Simulation summary

crystal, space group, system, functional, remark, result
bare TiN(100), -, "WCl5 adsorbed on a full inhibitor layer of acetylacetone (enol) (bound by Hacac → C5H7O2* + ½ H2; 3.4 per nm²), 1.78 nm² cell", transition-state theory on r2SCAN+rVV10, "not checked against measurements; each molecule is taken to wait as the bound ion; the adsorbed precursor is ionized, so this holds only at about one per cell; with estimated vibrations", Arrhenius activation energy of molecular desorption (400 °C) 1.65 eV; log10 of the prefactor of molecular desorption in s⁻¹ (400 °C) 17.0; log10 of the rate constant of molecular desorption in s⁻¹ (250 °C) 1.1; log10 of the rate constant of molecular desorption in s⁻¹ (400 °C) 4.6; log10 of the rate constant of molecular desorption in s⁻¹ (550 °C) 6.9
(100) HfF₄, -, "reaction Hf(PMe3)* + PMe3(g) → Hf(PMe3)2* at a top Hf atom (originally bonded to 6 F), 1.52 nm² cell", RPBE//r2SCAN+rVV10, not checked against measurements; a state may be metastable, reaction energy of the ligand's uptake 1.44 eV
Ga-Zn-O in the amorphous phase (Ga:Zn at. ratio 1:1), -, "O atom (bonded to 1 Ga and 3 Zn; 2.96 Å from the defect) at an O vacancy (charge +2; the missing O was bonded to 1 Ga and 3 Zn; nearest metals Ga at 2.1 Å, Zn at 2.2 Å, Zn at 2.2 Å, Zn at 2.2 Å and Ga at 3.0 Å)", DFT (r2SCAN), "such values missed their lab check; a learned potential made the glass; includes a lasting rearrangement of the glass; the sign means little, as η is near 1", quadrupole coupling C_Q of ¹⁷O -1.88 MHz; field-gradient asymmetry η 0.92
intermediate in the aqueous cleavage of the Al-F bond of AlF2(H2O)3-F by F⁻, -, "3 further explicit waters, etchant at 1 mol/L, a path on which the metal first binds the new group; at this point: with the bond whole and a new group other than water on the metal", B3LYP-D4/C-PCM, -, Al-F distance (bond to the leaving group) 1.742 Å
C54 TiSi2, Fddd, with a the shortest axis and c the longest, DFT-PBEsol, not checked against measurements, ballistic conductance per area (across the (111) plane) 0.638 ×10¹⁵ S/m²; ballistic conductance per area (mean over all planes) 0.619 ×10¹⁵ S/m²
clean Cu(111) surface, -, "reaction AlMe2(OiPr) → AlMe(OiPr)* + Me* (AlMe2(OiPr) = isopropoxodimethylaluminium) at a full inhibitor layer of butanethiol (bound by BuSH → C4H9S* + ½ H2; 6.1 per nm²), 1.48 nm² cell", optB88-vdW//r2SCAN+rVV10, "not checked against measurements; from a constrained structure, not a true saddle; the inhibitors move aside, over an unknown barrier", "transition-state energy (relative to the separated reactants) 4.31 eV; activation barrier (from the adsorbed state) 4.85 eV; shift of the transition-state energy by the inhibitor (inhibited less uninhibited surface, each at its best site) 5.10 eV"
layer of adsorbed CO on silicon-terminated CoSi₂ (111), -, 1.12 nm² cell, rev-vdW-DF2, "not checked against measurements; the surface itself rearranges; at best metastable in rev-vdW-DF2; a forced packing, past saturation", mean adsorption energy per adsorbate (negative if bound) (14.3 per nm²) -0.49 eV
(-111)-oriented monoclinic HfO₂ after surface hydroxylation (2.3 × 10¹⁴ terminal and 2.3 × 10¹⁴ bridging OH groups/cm²), -, "F atom (bonded to Hf of the surface) of reacted CF2 (split into CHF (with H from the slab, on O) and F (on Hf)), coverage 0.76 per nm²", HSE06 ΔSCF on r2SCAN+rVV10 geometries, "its lab check passed, but had no case like this; other products may be lower", "core-level F 1s binding energy (from the vacuum level of the adsorbate-free surface, calibrated to one measured line) 689.26 eV"
"model SiOCH: methylated a-SiO₂, 2.8 Si-CH₃ nm⁻², 1.4 OH nm⁻²", -, "inhibitor layer of benzotriazole (bound by benzotriazole + OH* → C6H4N3* + H2O), 1.45 nm² cell", HSE06-D3(BJ)//r2SCAN+rVV10, r2SCAN+rVV10 missed its lab check on layers' densities and losses; another form might fill its gaps; one patch of a glass that a learned potential made; the full layer is unfavourable at 200 °C and 100 Pa; the slab may have a lower form; this layer may not form, saturation coverage (until sites run out or further molecules gain over 0.5 eV less than the first) 0.7 molecules per nm²
underdense amorphous InGaZnO₄ of density 5.24 g/cm³, -, "O atom (bonded to 1 In and 2 Ga at 1.89 to 2.10 Å), defect-free, quenched sample 7", r2SCAN with semicore states, such values missed their lab check; a learned potential made the glass, quadrupole coupling C_Q of ¹⁷O 5.72 MHz
clean Mo(110) surface, -, "reaction HfCl4 → HfCl3* + Cl* at a full inhibitor layer of acetylacetone (enol) (bound by Hacac → C5H7O2* + ½ H2; 3.3 per nm²), less one molecule per cell,, 1.54 nm² cell, gas at 10 Pa", transition-state theory on rev-vdW-DF2//r2SCAN+rVV10, not checked against measurements; with estimated vibrations, "Arrhenius activation energy of the reaction from the adsorbed state (250 °C) 0.14 eV; log10 of the rate constant of the reaction from the adsorbed state in s⁻¹ (250 °C) 11.7; log10 of the reverse rate constant in s⁻¹ (250 °C) 10.7; log10 of the forward rate per site in s⁻¹, ignoring the reverse reaction (250 °C) 4.1"
clean Ru(0001) surface, -, "reaction Hf(NMe2)4 → Hf(NMe2)3* + NMe2* (Hf(NMe2)4 = tetrakis(dimethylamido)hafnium) at a full inhibitor layer of methanethiol (bound by MeSH → CH3S* + ½ H2; 6.3 per nm²), 1.57 nm² cell", rev-vdW-DF2//r2SCAN+rVV10, "not checked against measurements; an unconfirmed saddle; the inhibitors move aside, over an unknown barrier", "transition-state energy (relative to the separated reactants) 1.92 eV; activation barrier (from the adsorbed state) 2.50 eV; shift of the transition-state energy by the inhibitor (inhibited less uninhibited surface, each at its best site) 4.48 eV"
bare Si(001)-2×1, -, "band of the Ge-H stretch of GeH bonded to three Si (one mode per cell) at the reacting site after the step SiH4(g) → SiH3* + H* (at neighbouring atoms of two dimers in one row (bare Ge and bare Ge)), 2.4 nm² cell", rev-vdW-DF2, the product may have lower forms, mean length of the stretching bonds 1.558 Å
Si3N4 on the polar faces of Al0.25Ga0.75N, -, Si atom (bonded to 1 H at 1.48 Å and 3 N at 1.65 to 1.78 Å; bonded to the added H; 2.1 Å into the amorphous Si3N4 from the interface at the metal face (0001) of Al0.25Ga0.75N) at interstitial H (charge -1; 0.9 Å into the amorphous Si3N4 from the interface at the metal face (0001) of Al0.25Ga0.75N) in a stack, PBEsol ΔSCF on HSE06 geometries, atoms' shifts narrowly missed their lab check; one small model of the interface; a bond of the stack has broken; the frozen core made Si's shifts 12% too large in test molecules, core-level Si 2p binding-energy shift (relative to the mean line inside the amorphous Si3N4 without the defect) -1.08 eV; initial-state part of the Si 2p shift (relative to the mean line inside the amorphous Si3N4 without the defect) -1.01 eV; final-state (screening) part of the Si 2p shift (relative to the mean line inside the amorphous Si3N4 without the defect) -0.07 eV
aqueous species MoF(OH)₃(H₂O)₂⁻, -, "octahedral, quartet", B3LYP-D4/C-PCM with 12 explicit outer waters, -, mean bond length from Mo to F 2.085 Å; mean bond length from Mo to hydroxide 2.107 Å; mean bond length from Mo to water 2.200 Å; number of hydrogen bonds donated to the outer waters 7; number of hydrogen bonds accepted from the outer waters 8
one additional N atom incorporated in an amorphous Ti₄₂Si₈N₅₀ matrix, -, "in one cell, at the highest saddle of the easiest endless path, with nearby atoms Ti 1.94, Si 2.01, Ti 2.06 Å away, without zero-point energy", PBEsol on rescaled r2SCAN geometries, "not checked against measurements; exchange with the host's own atoms wasn't searched, and may be easier; for H in metallic glasses such barriers are mostly above the measured ones; a learned potential made the glass", "activation energy of permeation (per atom, from N2 gas) 0.40 eV; activation energy of diffusion 2.78 eV"